DFT results

Within DFT (r2SCAN), CdCu2SiTe4 [Pc] is found to have a net magnetization of 0.00 μB per atom.
Within DFT (r2SCAN), LaNRu2Si [Cmcm] is found to have a net magnetization of 0.00 μB per atom.
SrCo2Al9 [P6/mmm] was studied in DFT (r2SCAN), where its net magnetization equals 0.00 μB per atom.
Within DFT-PBEsol, Co3CuGe4 [Pm] is found to have a net magnetization of 0.00 μB per atom.
B2FeIr5Y2 [P4/mbm] was studied in DFT (r2SCAN), where its net magnetization equals 0.45 μB per atom.
Within r²SCAN+rVV10, Al2CuF15In2 [R-3c] (remark: the magnetic order is undecided) is found to have a net magnetization of 0.10 μB per atom.
CsScSe2 [R-3m] was studied in hybrid DFT (HSE06), where its net magnetization equals 0.00 μB per atom.
Within DFT (r2SCAN), PdY2 [Pnma] is found to have a net magnetization of 0.00 μB per atom.
Co10GeNi2Ta3 [Fmmm] was studied in DFT (r2SCAN) (remark: the magnetic order is undecided), where its net magnetization equals 0.43 μB per atom.
Ge3La3Y2 [P63/mcm] was studied in DFT (r2SCAN) (remark: the magnetic order is undecided), where its net magnetization equals 0.31 μB per atom.
Ni2O7Y2 [Fd-3m] was studied in r²SCAN+U, where its net magnetization equals 0.00 μB per atom.
half-Heusler MgNiBi [F-43m] was studied in DFT (r2SCAN), where its net magnetization equals 0.00 μB per atom.
B3Hf2Pb [P-6m2] was studied in DFT (r2SCAN), where its net magnetization equals 0.00 μB per atom.
Within r²SCAN+rVV10, Ba2Ge3Pt3 [P63/mcm] is found to have a net magnetization of 0.00 μB per atom.
Within DFT (r2SCAN), TiWBi [P4/nmm] (remark: the magnetic order is undecided) is found to have a net magnetization of 0.11 μB per atom.
O8SnZn6 [Fm-3m] was studied in DFT (r2SCAN), where its net magnetization equals 0.00 μB per atom.
Au7Sn3Y3 [P63/m] was studied in DFT (r2SCAN), where its net magnetization equals 0.00 μB per atom.
LaAgBi10Ta4O28 [P1] was studied in DFT (r2SCAN), where its net magnetization equals 0.00 μB per atom.
post-titanite CaGe2O5 was studied in SCAN, where its net magnetization equals 0.00 μB per atom.
L12 Ag3Au [Pm-3m] was studied in DFT (r2SCAN), where its net magnetization equals 0.00 μB per atom.
Within DFT (r2SCAN), As3Rh4Se5 [R3] is found to have a net magnetization of 0.00 μB per atom.
InMg13Se7Te7 [R3] was studied in HSEsol, where its net magnetization equals 0.00 μB per atom.
Al2Fe6HfZr3 [Cm] was studied in DFT (r2SCAN), where its net magnetization equals 0.88 μB per atom.
MnSnO4 [Cmmm] was studied in hybrid DFT (HSE06), where its net magnetization equals 0.00 μB per atom.